monoclinic Cu2SiS3, substitutional Fe impurity at the Si site, substituted fraction x = 1/6 by revPBE0 => calculated HOMO-LUMO gap 0.000 eV, net μ_spin per cell 4 Bohr magnetons, largest single-site spin moment (m_max) 3.761 Bohr magnetons